RbSbF6 (R-3) | LDA (remark: doubtful) | hole effective mass (harmonic mean over directions): 4.765 m_0
Ga2AlSbAs2 (Imm2) | PBEsol | hole effective mass (harmonic mean over directions): 0.084 m_0 | isotropic shear modulus μ (Hill approximation): 36.64 GPa | Young's modulus E in the Hill approximation: 92.04 GPa | ν (Hill average): 0.256 | calculated Vickers hardness (empirical relation): 5.533 GPa
Na2TaNbO6 (P4/mmm) | optB88-vdW (remark: doubtful) | hole effective mass (harmonic mean over directions): 1.633 m_0
Rb2SrPbBr6 (P21/c), -3.6% uniaxial strain along [100], other dimensions held | PBE | hole effective mass (harmonic mean over directions): 0.501 m_0 | E(ε) − E(0): 4.907 meV per atom | applied uniaxial stress (σ > 0 for tension): -1.068 GPa